DFT results

An O atom (bonded to 1 In and 2 Ga; 2.99 Å from the defect) at interstitial H (charge -1; as H on metal; nearest metals In at 1.9 Å, In at 1.9 Å, Ga at 3.2 Å, Ga at 3.2 Å and Zn at 3.3 Å) in a-InGaZnO4 (low density, 4.75 g/cc) was studied in r²SCAN (remark: not checked against measurements; a learned potential made the glass; usually not the lowest form at this charge; includes a lasting rearrangement of the glass; without the cell's charged background, about 0.2 eV higher per unit of positive charge; with the core hole its sign may differ), where its initial-state O 1s core-level binding energy shift relative to the O average in the defect-free film equals -0.33 eV and its initial-state contribution to the O 1s binding energy shift, referenced to the same atom with no defect present equals -0.14 eV. N on Si's site in zinc-blende SiGe (F-43m) (an ordered alloy, in its lowest form at each charge) was studied in HSE06 (remark: not checked against measurements), where its Ω_rel at q = 0 equals -21.2 Å3, its slope of the defect formation energy versus biaxial strain in the (001) plane (tensile positive) for charge state 0 equals 145 meV/% and its strain derivative of the defect formation energy under uniaxial tension along [110], charge state 0 equals 70 meV/%. Within DD-r²SCAN, the carbon interstitial in beta-Si3N4 (P6_3/m) (total magnetic moment 0 μB for q = +2 and 1 μB for q = +1) (remark: such values missed their lab check) is found to have a relaxation energy in charge state +2, from the equilibrium geometry of charge state +1 of 1.01 eV, a Huang-Rhys parameter for charge state +2, from the relaxed geometry of charge state +1 of 21, an effective vibrational energy ħΩ of the charge +2 state along the +2/+1 configuration coordinate of 41 meV, a relaxation energy in charge state +1, from the equilibrium geometry of charge state +2 of 1.68 eV, a Huang-Rhys parameter for charge state +1, from the relaxed geometry of charge state +2 of 31 and an effective vibrational energy ħΩ of the charge +1 state along the +2/+1 configuration coordinate of 50 meV. Within r²SCAN + harmonic transition-state theory, near-interfacial V_O in an amorphous HfO2/InGa3Zn2O8 bilayer, both layers amorphous (2.6 Å into the amorphous InGa3Zn2O8 from interface 2, total charge +2, reaction: H in the O vacancy + H on a nearby anion → the vacancy + H2) (remark: one path at one site in one model; only H's modes are counted; no tunnelling; not checked against measurements) is found to have a kr,H/kr,D at 125 °C of 2.0 and a kr,H/kr,D at 400 °C of 1.9.